Task: estimate the r2SCAN+rVV10 result for NiHfSc in P4/nmm.
Answer: energy of formation -0.27 eV per atom